Calculated properties

formula, space group, theory, result
RbGdSiSe4, P21, r²SCAN+rVV10, field gradient Vzz (Rb) 2.54 ×10²¹ V/m²; field gradient's asymmetry (Rb) 0.39; quadrupole coupling size (Rb) 8.21 MHz; highest NQR line (Rb) 4.21 MHz; field gradient Vzz (Gd) -7.13 ×10²¹ V/m²; field gradient's asymmetry (Gd) 0.72
Y4NiIr2, R-3m, r2SCAN, field gradient Vzz (Ni) -0.14 ×10²¹ V/m²; field gradient's asymmetry (Ni) 0.00; quadrupole coupling size (Ni) 0.546 MHz; highest NQR line (Ni) 0.273 MHz
ordered AgIn0.5Al0.5, Pmm2, r2SCAN, field gradient Vzz (In) -7.72 ×10²¹ V/m²; field gradient's asymmetry (In) 0.82; quadrupole coupling size (In) 144 MHz; highest NQR line (In) 22.7 MHz; field gradient Vzz (Al) -1.52 ×10²¹ V/m²; field gradient's asymmetry (Al) 0.65
TiICl2, P-1, r²SCAN+U+rVV10, field gradient Vzz (Ti) 5.44 ×10²¹ V/m²; field gradient's asymmetry (Ti) 0.05; quadrupole coupling size (Ti) 32.5 MHz; highest NQR line (Ti) 6.96 MHz; field gradient Vzz (I) -21.7 ×10²¹ V/m²; field gradient's asymmetry (I) 0.47
SrPuCl6, R-3, r²SCAN+U, field gradient Vzz (Sr) -0.45 ×10²¹ V/m²; field gradient's asymmetry (Sr) 0.00; quadrupole coupling size (Sr) 3.34 MHz; highest NQR line (Sr) 0.557 MHz; field gradient Vzz (Cl) 6.51 ×10²¹ V/m²; field gradient's asymmetry (Cl) 0.24
CsCaCrCl6, P312, r²SCAN+U+rVV10, field gradient Vzz (Cl) 11.4 ×10²¹ V/m²; field gradient's asymmetry (Cl) 0.36; quadrupole coupling size (Cl) 22.5 MHz; highest NQR line (Cl) 11.5 MHz
ordered Ba1.5Sr0.5Ge, Ibam, r2SCAN, field gradient Vzz (Sr) 1.26 ×10²¹ V/m²; field gradient's asymmetry (Sr) 0.14; quadrupole coupling size (Sr) 9.31 MHz; highest NQR line (Sr) 1.55 MHz; field gradient Vzz (Ge) 1.12 ×10²¹ V/m²; field gradient's asymmetry (Ge) 0.66
CaPu2Te4, I-42d, r²SCAN+rVV10, field gradient Vzz (Ca) 1.58 ×10²¹ V/m²; field gradient's asymmetry (Ca) 0.00; quadrupole coupling size (Ca) 1.56 MHz; highest NQR line (Ca) 0.333 MHz; field gradient Vzz (Te) -2.92 ×10²¹ V/m²; field gradient's asymmetry (Te) 0.67